Within ωB97X-D3(BJ), the product complex of the gas-phase protolysis Rh(EtCp)(CO)2 + CH3CH2OH → Rh(CH3CH2O)(CO)2 + EtCpH (singlet; EtCpH: 1-ethylcyclopentadiene) is found to have a ΔS with respect to the free reactants at 298 K and 1 bar of -171.2 J/(mol K) and a total Hirshfeld charge of the reactant 1 fragment of 0.27 e.
Within ωB97X-D3(BJ), the product complex of the gas-phase ligand exchange W(CH3)3Br2 + Al(CH3)3 → W(CH3)4Br + Al(CH3)2Br (doublet) is found to have a ΔS with respect to the free reactants at 298 K and 1 bar of -188.8 J/(mol K), a bond length d_Br–Al of the additional bond between the two reacting species of 2.42 Å, a MBO of the extra Br–Al bond between the two reactants of 0.66, a total Hirshfeld charge of the reactant 1 fragment of 0.10 e and an α minus β electron population on the first reactant's atoms of 0.97.
the reactant complex of the gas-phase protolysis Pt(CH3)CpCl2 + HCl → PtCpCl3 + CH4 (singlet state) was studied in ωB97X-D3(BJ), where its ΔS with respect to the free reactants at 298 K and 1 bar equals -128.2 J/(mol K) and its total Hirshfeld charge of the reactant 1 fragment equals 0.08 e.
Within ωB97X-D3(BJ), the pre-reaction complex of the gas-phase protolysis HfCl4 + (CH3)2NNH2 → Hf(CH3N(CH3)NH)Cl3 + HCl (singlet state) is found to have a ΔS with respect to the free reactants at 298 K and 1 bar of -175.0 J/(mol K) and a total Hirshfeld charge of the reactant 1 fragment of -0.40 e.
the complex of BBr2Cl with Al(CH3)2Br formed when BBr3 and Al(CH3)2Cl exchange ligands in the gas phase (singlet state) was studied in ωB97X-D3(BJ), where its ΔS with respect to the free reactants at 298 K and 1 bar equals -176.3 J/(mol K), its bond length d_Br–Al of the additional bond between the two reacting species equals 2.47 Å, its MBO of the extra Br–Al bond between the two reactants equals 0.59 and its total Hirshfeld charge of the reactant 1 fragment equals 0.01 e.
the reactant complex of the gas-phase abstraction Pt(CH3)3Cp + CH3 → Pt(CH2)(CH3)2Cp + CH4 (S = 1/2) was studied in ωB97X-D3(BJ), where its ΔS with respect to the free reactants at 298 K and 1 bar equals -96.7 J/(mol K), its total Hirshfeld charge of the reactant 1 fragment equals -0.01 e and its α minus β electron population on the first reactant's atoms equals 0.02.
Within ωB97X-D3(BJ), the reactant complex of the gas-phase ligand exchange Rh(CH2CHCH2)3 + Al(N(CH3)2)3 → Rh(CH2CHCH2)2(N(CH3)2) + Al(CH2CHCH2)(N(CH3)2)2 (singlet state) is found to have a ΔS with respect to the free reactants at 298 K and 1 bar of -186.7 J/(mol K) and a total Hirshfeld charge of the reactant 1 fragment of 0.00 e.
the product complex of the gas-phase protolysis Al(CH3CH(CH3)O)(CH3)2 + CH3C(O)OH → Al(CH3C(O)O)(CH3)2 + CH3CH(CH3)OH (singlet) was studied in ωB97X-D3(BJ), where its ΔS with respect to the free reactants at 298 K and 1 bar equals -200.7 J/(mol K) and its total Hirshfeld charge of the reactant 1 fragment equals 0.08 e.
the reactant complex of the gas-phase abstraction SiH(N(CH3)2)3 + Br → Si(N(CH3)2)3 + HBr (S = 1/2) was studied in ωB97X-D3(BJ), where its ΔS with respect to the free reactants at 298 K and 1 bar equals -120.3 J/(mol K), its bond length d_N–Br of the additional bond between the two reacting species equals 2.54 Å, its MBO of the extra N–Br bond between the two reactants equals 0.41, its total Hirshfeld charge of the reactant 1 fragment equals 0.22 e and its α minus β electron population on the first reactant's atoms equals 0.41.
the reactant complex of the gas-phase abstraction Rh(EtCp)(CO)2 + OH → Rh(cyclo[C(CH2CH2)CHCHCHCH])(CO)2 + H2O (S = 1/2) was studied in ωB97X-D3(BJ), where its ΔS with respect to the free reactants at 298 K and 1 bar equals -133.4 J/(mol K), its bond length d_Rh–O of the additional bond between the two reacting species equals 2.30 Å, its MBO of the extra Rh–O bond between the two reactants equals 0.62, its total Hirshfeld charge of the reactant 1 fragment equals 0.34 e and its α minus β electron population on the first reactant's atoms equals 0.65.
Within ωB97X-D3(BJ), the post-reaction complex of the silylation InF3 + SiH2Cl2 → In(SiHCl2)F2 + HF in the gas phase (singlet state) is found to have a ΔS with respect to the free reactants at 298 K and 1 bar of -138.0 J/(mol K), a bond length d_F–H of the additional bond between the two reacting species of 1.47 Å, a MBO of the extra F–H bond between the two reactants of 0.19 and a total Hirshfeld charge of the reactant 1 fragment of -0.21 e.
Within ωB97X-D3(BJ), the product complex of the gas-phase protolysis Ir(EtCp)(CO)2 + N2H4 → Ir(NH2NH)(CO)2 + EtCpH (singlet; EtCpH: 1-ethylcyclopentadiene) is found to have a ΔS with respect to the free reactants at 298 K and 1 bar of -148.1 J/(mol K) and a total Hirshfeld charge of the reactant 1 fragment of -0.06 e.